Calculated properties

Compound  Symmetry  Case  Method  Remark  Result
zinc-blende indium antimonide  F-43m  Co-on-In substitution (CoIn)  DFT-HSE06  this charge state isn't settled  r_min(Co–Sb), charge state q = -1 2.65 Å; cobalt displacement from the lattice site in the -1 charge state 0.07 Å
pair of neutral Na and Te atoms in vacuum  -  spin-polarized (unrestricted), lowest state found  scalar-relativistic Hartree-Fock  the basis may hold a barely bound electron too tightly; unlike r2SCAN's  number of spin-up minus spin-down electrons with the atoms 0.2 Å apart 3
wurtzite Al0.75Sc0.25N with Y on 8.33% of the cation sites  -  (0001) film at -1% biaxial strain, one quasi-random Al32Sc12Y4N48 cell, uniform polarization reversal through the layered hexagonal structure  DFT-PBEsol  not checked against measurements  ferroelectric switching energy barrier 296.7 meV per formula unit; E_reversed − E_initial (dopants fixed in place) 12.8 meV per formula unit
Si0.5Ge0.5(100)-2×1 capped with one Cl per dimer atom  -  etch step Cl2(g) → Cl (held as an anion, near the surface but with no covalent bond to it) + Cl (on the site's own Si and its neighbour Ge), with the surface's Si-Ge (the named bond) parted (the first reaction of Cl2 near the Si-Ge dimer bond of (*Ge)(*GeCl)(*Si)SiCl), simulation cell with a 1.22 nm² cross-section parallel to the surface  HSE06-D3(BJ)//r2SCAN+rVV10  not checked against measurements; one random arrangement of the alloy  binding energy of the reactant on the surface before reaction (negative if bound) -0.21 eV; reaction energy relative to the separated reactants -0.05 eV
acid dissociation [Fe(C2HO4)(H2O)5]²⁺ ⇌ [Fe(C2O4)(H2O)4]⁺ + H2O + H⁺ in water  -  ligand, in any protonation state: oxalate  LC-ωPBE-D3(BJ)/SMD//B3LYP-D4 with no outer waters and a literature proton hydration energy  the same calculation in ωB97M-V/SMD missed its lab check; the method's mean absolute error on like measurements is 4.1 log units  acid ionization constant (pK_a) at 25 °C -9.9
amorphous silicon oxycarbide with 9% C and no H (modelled as Si42C10O64)  -  one HCl molecule, at one cell's lowest site, centred 3.31 Å from the nearest atom of the undisturbed glass, closest contact H to O 2.15 Å, at rest  r2SCAN+rVV10  the glass is a bond-switching model; for the intact gas, which may also react with the glass  QTAIM charge of the molecule 0.01 e; intramolecular bond length 1.289 Å; max. glass-atom displacement 0.03 Å; distortion energy of the glass matrix 0.02 eV
electron-induced dipolar dissociation of gaseous CF3Cl into Cl⁻ and CF3⁺  -  -  PBE0-D3(BJ)//ωB97X-D3(BJ)  not checked against measurements  thermodynamic energy threshold E_thr at 0 K 9.18 eV
a-In–Ga–Zn–O with cation ratio In:Ga:Zn = 5:1:6  -  Zn atom (neighbours O at 1.90, 1.91 and 1.95 Å; H at 1.69 Å; nearest metal Zn at 2.96 Å; 1.69 Å from the defect) at an O vacancy holding one H (charge +1; as H on metal; the missing O was bonded to 2 In and 2 Zn; nearest metals Zn at 1.9 Å, In at 2.0 Å, In at 2.2 Å, Zn at 2.4 Å and Zn at 3.0 Å)  DFT-r2SCAN  not checked against measurements; a learned potential made the glass; without the cell's charged background, about 0.2 eV higher per unit of positive charge; with the core hole its sign may differ  Zn 1s BE shift (initial state only) vs. mean Zn BE of the defect-free film 0.87 eV; Zn 1s binding energy shift in the initial-state approximation, relative to the same atom without the defect 0.86 eV
alpha-alumina  R-3c  Cu-on-Al substitution (CuAl), charge 0, spin 1, about C3 symmetry, nucleus: Cu with 6 O at 1.93 to 2.00 Å, part of the defect and with the most spin  PBEsol on HSE06 geometries  -  Voronoi spin population of the atom 0.931 electrons
Si0.75Ge0.25(001)/SiO2 interface with Si0.75Ge0.25 pseudomorphically strained to Si  -  Si dangling bond (backed by two Si and one Ge, a centre of the Pb family) near the interface, 0.9 Å into the Si0.75Ge0.25 from interface 1, total charge 0, reaction: Si• + H2 → Si-H + H  r2SCAN + transition-state theory with a kT/h prefactor  one path at one site in one model; the released atom ends up bonded, not free; the same calculation in HSE06 missed its lab check  log₁₀ of the forward reaction rate (s⁻¹) including zero-point energy at 125 °C 0.3; log₁₀ of the forward reaction rate (s⁻¹) including zero-point energy at 400 °C 5.7
the reaction CCHO* → CCO* + H* on Ir(211)  -  -  rev-vdW-DF2  not checked against measurements  reaction energy with each species adsorbed separately -0.20 eV
gas-phase reaction InCl2(Me-amd) → InCl2 + Me-amd  -  Me-amd: N,N'-dimethylacetamidinato  a collision-limit estimate on CCSD(T)//PBE0-D3(BJ)  not checked against measurements; the program warned about an electronic state  upper bound on log10(k∞/s⁻¹) at 200 °C -20.9; upper bound on log10(k∞/s⁻¹) at 300 °C -13.8; upper bound on log10(k∞/s⁻¹) at 400 °C -8.9
4H-silicon carbide  P6_3mc  interstitial Ir (Ir_i), spin-polarized, total moment 1 μB at charge state +2 and 0 μB at charge state +1, not the lowest-energy structure but a metastable one at charge state +1  DFT-r2SCAN  one charge is never the lowest (negative U); a lower electronic state was found; such values missed their lab check  0 K emission peak width (FWHM) for capture of a CBM electron by the +2 charge state 0.28 eV; spectral width of the emission at T = 0 K (h⁺ capture, initial q = +1) 0.33 eV
interstitial hydrogen in amorphous Ga2O3  -  mean over 27 sites with 2 Ga around the hydroxyl's O  DFT-HSE06  a learned potential made the glass; not checked against measurements  lowest single-hop barrier for proton transfer to another O, charge +1 0.69 eV
1T-TiS2 monolayer, free-standing, with adjacent upper-face and lower-face S vacancies at minimum separation and one Pd atom  -  -  HSE06+rVV10 on r2SCAN+rVV10 geometries  not checked against measurements; the empty opening is metastable; assumes that the spin changes freely  energy barrier for passing through the monolayer from its lowest-energy site 0.59 eV
a shorted capacitor of tetragonal (P4mm) PbTiO3 (001) between SrO-ended SrRuO3(001) electrodes  -  17 cation planes thick, ending in TiO2, cubic perovskite SrRuO3 strained to fit the film, abrupt single-domain model, with Hf in place of all the outermost cations at its top interface  r2SCAN+rVV10  not checked against measurements; sensitive to spin; a band edge is near the Fermi level in r2SCAN+rVV10, so carriers may spill into the film; carriers spilled into the film in r2SCAN+rVV10, so barriers and fields reflect a pinned band edge, not the interface; such voltages were far off in lab checks, mostly with the wrong sign  built-in voltage (ΦBn,top − ΦBn,bottom)/q at D = 0 -0.11 V
IGZO  P2/m  H-O pair (H_i–O_i), cation-ordered cell, M = 1 μB at charge 0, M = 0 μB at charge -1  DD-r2SCAN  one charge is never the lowest (negative U); such values missed their lab check  vertical emission energy for radiative electron capture at charge state 0 0.34 eV; vertical photoionisation energy for electron release from charge state -1 3.30 eV; Eem^vert (h⁺ capture, initial q = -1) 0.78 eV; vertical hole photoionization energy of the defect in charge state 0 3.74 eV
bare Mo(110)  -  ordered monolayer of the amine C10H6F17N (R-NH2 → RNH2*, R = 1H,1H,2H,2H-perfluorodecyl), 2.86 molecules per nm², 1 per cell  BEEF-vdW on rev-vdW-DF2 geometries  not checked against measurements  SAM formation energy per molecule vs the unfunctionalized surface and gas-phase precursor (negative if exothermic) -1.72 eV; work function of the unfunctionalized surface 4.79 eV
freestanding Hf0.5Zr0.5O2 membrane with (100) faces and 6 cation layers, derived from the polar oIII polymorph (Pca2_1)  -  polar axis c, Hf and Zr in alternate planes, 1×2 cell, bare, doped with 1 La for Hf and 1 interstitial H per 51 Å² cell, dopants in the second cation layer at the face with the lower vacuum level before doping  r2SCAN+rVV10  this method missed its lab check; includes a move of the H to the surface  relative energy of La at this site vs. the film center (negative if more stable here) -0.958 eV per La
Rh5 cluster adsorbed on the bare (100) surface of distorted cubic TaN  -  -  DFT-PBEsol  a soft, vacancy-free slab, unlike the real crystal; the same calculation in r2SCAN+rVV10 missed its lab check; reactions weren't searched for, so a lower one may exist  relative energy of the surface-bond-cleaving geometry versus the lowest-lying intact geometry -0.52 eV
the aqueous cleavage of the Si-Br bond of SiH3-Br by water (helped by HF)  -  3 further explicit waters, etchant at 1 mol/L, associative path  DLPNO-CCSD(T)/CBS//B3LYP-D4 plus ωB97M-V/SMD solvation  this method missed its lab check  G(reactant complex) − G(separated reactants) at 25 °C 31.8 kJ mol⁻¹; Gibbs free energy change for forming the intermediate adduct from the separated reactants at 25 °C 23.2 kJ mol⁻¹; free energy at 25 °C of the transition state TS2 for Si–Br cleavage with 2-fold H transfer relative to the reactants at infinite separation 30.2 kJ mol⁻¹; product-complex free energy at 25 °C, referenced to the free reactants -1.3 kJ mol⁻¹
the gas-phase dissociative ionization e⁻ + Hdmae → (CH3)2NCH2CH2⁺ (rearranged) + OH + 2 e⁻  -  parent molecule: 2-dimethylaminoethanol  B2GP-PLYP-D3(BJ)//ωB97X-D3(BJ)  this method's mean absolute error is over its lab check's limit  thermodynamic energy threshold E_thr at 0 K 8.61 eV
rhodium silicide  P2_13  Rh vacancy (VRh)  PBEsol + transition-state theory with r2SCAN vibrations  the same calculation in r2SCAN missed its lab check on diffusion in compounds  log10(D_defect / cm² s⁻¹) at 300 °C -25.4
a-SiO2 (4.1 OH/nm²)  -  etch step (*O)SiF3 + PF3(g) → *OPF2 + SiF4(g) (PF3 breaking the last Si-O back bond; once the site has reacted with 2 HF), reacting Si initially has nearest neighbors F at 1.56, 1.57 and 1.57 Å and O at 1.60 Å and loses its bond to the one at 1.60 Å, 1.45 nm² cell  HSE06-D3(BJ)//r2SCAN+rVV10  not checked against measurements; a better way to the gas may need less; one patch of a glass that a learned potential made; one site of one small amorphous model; the surface is metastable, as it has a lower form  E_des of the gaseous product 0.24 eV
the gas-phase ion-pair formation e⁻ + AlCl(NH2) → Al(NH2)⁺ + Cl⁻ + e⁻  -  -  ωB97M-V//ωB97X-D3(BJ)  not checked against measurements  thermodynamic energy threshold E_thr at 0 K 8.06 eV
MoSe2 (4 ML, layer sequence AbA BcB CbC BcB)  -  stacking written from the bottom layer up, anion sites capitalized  rev-vdW-DF2  not checked against measurements  a (constrained to the monolayer lattice constant aML) 3.294 Å; interlayer adhesion energy per interface 22.86 meV/Å²; potential step ΔV (upper minus lower vacuum) -55.0 mV; 2D polarization Pz (+z upward, normal to the layers) -0.487 pC/m
organosilicate glass (SiCOH) with CH3/Si = 1/3 (Si30C10O55H30 model)  -  reaction Si-O + H2O → Si-OH + H-O of one molecule with one Si-O bond, at one Si–O–Si linkage of 124°, 1.64 Å breaking bond selected for a low-energy saddle point, target Si bonded to 3 O and 1 C, leaving O to 2 Si  transition-state theory on r2SCAN+rVV10  not checked against measurements; the glass is a bond-switching model; may be several orders of magnitude too high; no tunnelling or back reaction  log10(k/s⁻¹) at 25 °C, with the molecule already next to the bond -5.3; log10 of the reaction rate per bond in s⁻¹ at 25 °C, in equilibrium with the gas at 1 bar -5.4
silicon  Fd-3m  cleavage on the (210) plane, stepped cleavage, 6.66 × 10.18 Å surface cell, γ = 103°  r2SCAN+rVV10 on r2SCAN geometries  not checked against measurements  relaxed work of separation W_sep for the lowest-energy structure found with r2SCAN (both surfaces combined) 3.52 J m⁻²
Mg on Zn's site with added H near the interface of amorphous Al2O3 on amorphous InGaZn4O7  -  2.4 Å into the amorphous InGaZn4O7 from interface 1  DFT-r2SCAN  one site in one model; not checked against measurements  H binding energy relative to interstitial H 6.9 Å into a-InGaZn4O7, positive if bound, EF at the VBM of a-InGaZn4O7 -0.16 eV; H binding energy relative to interstitial H 6.9 Å into a-InGaZn4O7, positive if bound, EF at midgap of a-InGaZn4O7 -0.16 eV; H dissociation energy to interstitial H 6.9 Å into a-InGaZn4O7, EF at the CBM of a-InGaZn4O7 -0.16 eV
Ti2Ni2In intermetallic  P4_2/mnm  r2SCAN-optimized geometry  DFT-HSE06  -  G/A (ballistic) across (001) 0.662 ×10¹⁵ S/m²; G/A (ballistic) across (100) 0.324 ×10¹⁵ S/m²; G/A (ballistic) across (110) 0.301 ×10¹⁵ S/m²; G/A (ballistic) across (101) 0.552 ×10¹⁵ S/m²; G/A (ballistic) across (111) 0.499 ×10¹⁵ S/m²
gaseous Ge2  -  name: digermanium  binary-encounter-Bethe (BEB) theory on Hartree-Fock orbitals with an ωB97M-V threshold  not checked against measurements  total ionization cross section at an incident electron energy of 50 eV 9.43 Å²; total ionization cross section at an incident electron energy of 70 eV 8.76 Å²; total ionization cross section at an incident electron energy of 100 eV 7.65 Å²; total ionization cross section at an incident electron energy of 200 eV 5.23 Å²; total ionization cross section at an incident electron energy of 500 eV 2.75 Å²; total ionization cross section at an incident electron energy of 1000 eV 1.59 Å²
AlN(10-10), with one NH2 on each top Al and one H on each top N  -  reaction N-H* + Hf(NEtMe)4 → N-Hf(NEtMe)3* + HNEtMe (first ligand exchange), 0.93 nm² cell  transition-state theory on HSE06-D3(BJ)//r2SCAN+rVV10  r2SCAN+rVV10 missed its lab check on barriers; crowded by its periodic images  base-10 logarithm of the rate constant (s⁻¹) at 100 °C, with the adsorbed state as the initial state 3.5; base-10 logarithm of the rate constant (s⁻¹) at 200 °C, with the adsorbed state as the initial state 5.5; base-10 logarithm of the rate constant (s⁻¹) at 300 °C, with the adsorbed state as the initial state 6.8; base-10 logarithm of the rate constant (s⁻¹) at 400 °C, with the adsorbed state as the initial state 7.7